Calculated properties

We ran r2SCAN on the B_{Mg}–Ga_{Mg} center in rock-salt MgO (charge 0, Cs symmetry, local vibrational mode: the highest of 3, an asymmetric O-B-O stretch) (remark: its lab check passed, but had no case like this) and found that its harmonic wavenumber is 1249 cm-1 and its harmonic wavenumber (¹⁰B in place of ¹¹B at the defect's B) is 1290 cm-1.

When tantalum substituting for hafnium near the interface of amorphous HfO2 on amorphous SiO2 (0.1 Å into the amorphous HfO2 from interface 2, at a site bonded to 7 O) is calculated with HISS (remark: one site in one model; one charge is only metastable; the glass itself may hold the carrier; includes a wider rearrangement of the stack; not converged with the cell's size; the same calculation in HSE06 missed its lab check), the transition level above valence band of amorphous HfO2 (-3/-4) is 6.47 eV.

When a free-standing (101) film of 6 cation layers cut from anatase (I41/amd) TiO2 (2×1 cell, bare, doped with 1 Ca for Ti and 1 O vacancy per 39 Å² cell, dopants in the second cation layer) is calculated with one-shot HSE06 on r²SCAN+rVV10 orbitals and geometries (remark: not checked against measurements; the k-mesh can miss a band edge), the ionisation energy (face near the dopants) is 8.35 eV and the ionisation energy (far face) is 8.40 eV.

We ran PBE0-D3(BJ)/SMD//B3LYP-D4 on the reaction in water in which HO2⁻ retains its O–O bond while cleaving the Ti–O bond of a Ti(OH)3-OTi(OH)3 cluster used to model TiO2 (3 further explicit waters, etchant at 1 mol/L, a path on which the metal first binds the new group) (remark: this method missed its lab check; includes the metal's uptake of water; the metal may hold too few waters; forms with a further bridge, which can be much lower, were left out) and found that its Gibbs energy of the fourth transition state relative to the separated reactants (Ti-O breaks, 25 °C) is -22.2 kJ/mol and its Gibbs energy of the product complex relative to the separated reactants (25 °C) is -36.5 kJ/mol.

We ran r2SCAN on migration of the Pd interstitial in cubic Sc2O3 in Ia-3 (path: the lowest for long-range travel, charge 0) (remark: a rival form or path lies close; not checked against measurements) and found that its migration volume (positive if pressure raises the barrier) is 4.1 Å³, its slope of the migration barrier with tensile biaxial strain in the (001) plane (minimum over orientations) is -78 meV/%, its slope of the migration barrier with tensile biaxial strain in the (001) plane (maximum over orientations) is -20 meV/%, its slope of the migration barrier with tensile strain under uniaxial stress along [110] (minimum over orientations) is -129 meV/% and its slope of the migration barrier with tensile strain under uniaxial stress along [110] (maximum over orientations) is 70 meV/%.

We ran PBEsol on fluorine at the coincidence-lattice interface of iridium (111) with the (0001) face of β-phase Si3N4 (one solute atom per 1.60 nm², matched at 25:3 surface cells, rotated by 30°, Si3N4 strained by 3.2% and 3.2%) (remark: the same calculation in r2SCAN missed its lab check; an idealized interface, with no sites tried inside the Si3N4; the fracture surfaces are metastable; includes a transfer of charge that parted faces wouldn't have) and found that its Rice-Wang change in the work of separation per solute atom (negative if embrittling) (solute on the Si3N4 fracture surface) is -1.87 eV.

We ran r2SCAN on Sn_{Zr} in monoclinic ZrO2 in P21/c (net spin 1 μB at charge -1 and 0 μB at charge -2) (remark: one charge is never the lowest (negative U); such barriers missed their lab check, and real ones can be far lower) and found that its classical capture barrier from the configuration-coordinate curves (electron capture at charge -1) is 0.02 eV and its Marcus capture barrier (electron capture at charge -1) is 0.02 eV.

When the Hf_{Si}–Zr_{Si} center in low quartz (SiO2) (charge -1, spin 1/2, about C1 symmetry, nucleus: O with 1 Hf at 1.92 Å and 1 Zr at 1.98 Å, 1.98 Å from the atom with the most spin) is calculated with PBEsol on HSE06 geometries (remark: a lower, rearranged state exists), the isotropic ¹⁷O hyperfine coupling a is -3.82 MHz, the axial ¹⁷O hyperfine coupling b (A∥ = a + 2b) is -8.88 MHz and the net spin on the atom (in its Voronoi cell) is 0.079 electrons.

We ran PBEsol ΔSCF on r²SCAN+rVV10 geometries on a C atom (in C5H12CuSi; bonded to 3 H and Si; one of 3 alike) of the adsorbed product of the step O-H* + Cu(hfac)(vtms) → O-Cu(vtms)* + Hhfac (vtms = vinyltrimethylsilane) on HfO2(-111) (monoclinic, hydroxylated, 2.3 terminal OH nm⁻² + 2.3 bridging OH nm⁻²) (coverage 0.76 per nm²) (remark: not checked against measurements; the product may have lower forms) and found that its core-level C 1s binding-energy shift (relative to C bonded to 3 H and Si in gaseous Cu(hfac)(vtms)) is -0.48 eV.

When interstitial C in α-Al2O3 in R-3c (charge -2, no free-carrier scattering, 1e20 defects/cm³, averaged over directions) is calculated with PBEsol (partly with r²SCAN force constants) + T-matrix and Boltzmann transport (remark: the same calculation in r2SCAN missed its lab check on dopants that give free carriers; the defect's scattering is probably a little low), the lattice thermal conductivity at 300 K (with only the defect's force-constant change, as if it had no mass) is 25.9 W/(m K).

When the reaction Hf(CH3)(Cp)* → Hf(CH3)* + (Cp)* on Hf/N-terminated HfN(100) is calculated with optB88-vdW//rev-vdW-DF2 (remark: the same calculation in rev-vdW-DF2 missed its lab check; DFT didn't follow the whole path), the activation barrier from the adsorbed reactant is 1.47 eV.

We ran RPBE on rescaled rev-vdW-DF2 geometries on Al/Ru-terminated RuAl(110) with C in a subsurface interstitial position (1.3 C atoms/nm², most stable site 2.15 to 4.3 Å deep) (remark: the same calculation in rev-vdW-DF2 missed its lab check on pure metals) and found that its absorption energy (C taken from gaseous CH4 minus 2 H2, negative if exothermic) is 2.54 eV and its energy relative to C on the surface is 1.03 eV.

When the aqueous conversion of [Cd(C6H4O2)(OH)(H2O)2]⁻ (square pyramidal, singlet, ligand bound by 2 phenolic O) to [Cd(C6H4O2)(OH)(H2O)]⁻ (tetrahedral, singlet, ligand bound by 2 phenolic O) (balanced by liquid water; ligand, in any protonation state: catecholate) is calculated with ωB97M-V/SMD//B3LYP-D4 with 12 explicit outer waters and a learned potential's vibrations (remark: not checked against measurements; unsure by about 10 kJ/mol), the standard Gibbs energy change at 25 °C is 28.0 kJ/mol.

We ran r²SCAN on HSE06 geometries on Sc on Al's site next to Zr on Al's site in wurtzite AlN in P63mc (charge 0, spin 1/2, about C1 symmetry, nucleus: Sc with 4 N at 2.05 to 2.10 Å, part of the defect, 3.02 Å from the atom with the most spin) and found that its net spin on the atom (in its Voronoi cell) is 0.287 electrons.

When C on N's site next to Si on B's site in BN in F-43m (charge 0) is calculated with r2SCAN (remark: such values missed their lab check, which had only other elements), the initial-state B 1s binding-energy shift from the perfect crystal (mean over 3 atoms 2.0 Å from the defect's centre) is -0.96 eV and the initial-state B 1s binding-energy shift from the perfect crystal (mean over 2 atoms 3.3 Å from the defect's centre) is 0.25 eV.

We ran DD-PBE0 on r²SCAN geometries on tin interstitial in amorphous LaAlO3 (charge +3, Fermi level at mid-gap, mean over cells' lowest sites) (remark: not checked against measurements; a learned potential made the glass) and found that its solution energy (against a free Sn atom) is -1.80 eV.